First-principles data

| formula | symmetry | case | method | remark | result |
|---|---|---|---|---|---|
| WMo4 | C2/m | - | r2SCAN | - | mean atomic volume 15.7 A^3/atom |
| (11-20) CdGaAsS surface | R3m | - | r2SCAN+rVV10 | - | electron affinity Eea calculated with a semilocal XC functional 4.29 eV; ionization potential (semilocal DFT) 5.45 eV |
| Sr2ZnWO6 | P21/c | (100) surface | r2SCAN | perhaps lowered by a distortion | surface energy 1.07 J/m^2 |
| Ba7SnNb4V4O24 | C2 | - | HSE06 | - | mass per unit volume 6.45 g/cm³; ΔE vs. competing phases 30 meV per atom |
| Mg2Ni4C | I4_1/amd | - | r2SCAN | - | incompressibility 143 GPa |
| FeAlTiO5 | C2/m | - | r2SCAN+U | - | incompressibility 188 GPa |
| Ag2Al2Se3S | C2 | substitutional Pd impurity at the Al site (Pd_{Al}) | r2SCAN, against HSE06's band edges | - | position of the defect's donor level below E_CBM 1.98 eV; acceptor ionisation energy (EA − EV) 1.23 eV; depth of the deepest CTL from the closest band edge 1.23 eV |
| Ag24CuSb7O32 | P1 | - | HSE06 | - | computed energy gap 0.68 eV |